Calculated properties

When Ca2ZnCu11Ge4 (I4/mmm) is calculated with r²SCAN, the density of states within about 0.4 eV of the Fermi level is 0.283 states/eV per atom.